DFT results

Task: estimate the r2SCAN+rVV10 result for Sr-substituted Pbca Hf0.5Zr0.5O2 (antipolar orthorhombic), Sr/(all cations) = 3.12%, compensating O vacancy site fraction = 1.56% (epitaxially strained to the (001) plane of the polar phase at +3% biaxial strain, in its own lowest-energy orientation, single Zr16Hf15SrO63 SQS).
Answer: mean Bader charge of Sr 1.61 e, mean Bader charge of Hf 2.73 e, mean Bader charge of Zr 2.68 e and mean Bader charge of O -1.36 e

Task: estimate the r2SCAN+rVV10 result for the antipolar Pbca phase of Hf0.5Zr0.5O2 with Sr and W substituted on 6.25% and 6.25% of the cation sites, respectively (zero pressure, one Hf14Zr14Sr2W2O64 SQS).
Answer: mean Bader charge of Sr 1.59 e, mean Bader charge of Hf 2.73 e, mean Bader charge of Zr 2.69 e, mean Bader charge of W 3.14 e and mean Bader charge of O -1.33 e